DFT results

Task: estimate the r2SCAN on r2SCAN+rVV10 geometries result for the adsorbed product of the step MoO2Cl2 → MoO2Cl* + Cl* on clean Cu(110) surface (at a coverage of 0.93/nm²) (remark: not fully relaxed in its magnetic state; the product may have lower forms).
Answer: work function after adsorption 4.97 eV

Task: estimate the r2SCAN on r2SCAN+rVV10 geometries result for the adsorbed product of the step Ni(CO)4 → Ni(CO)3* + CO* on clean W(110) surface (at a coverage of 0.88/nm²) (remark: the product may have lower forms).
Answer: work function after adsorption 5.30 eV

Q: What does r2SCAN on r2SCAN+rVV10 geometries give for intact adsorbed BuPO3H2 on clean Ru(0001) surface (at a coverage of 0.63/nm²)?
A: The work function after adsorption is 4.23 eV.

Task: estimate the r2SCAN on r2SCAN+rVV10 geometries result for reacted Si2Cl6 (split into Cl5Si2 (on Al) and Cl (on Al)) on clean Al(111) surface (at a coverage of 0.91/nm²) (remark: other products may be lower).
Answer: work function after adsorption 4.93 eV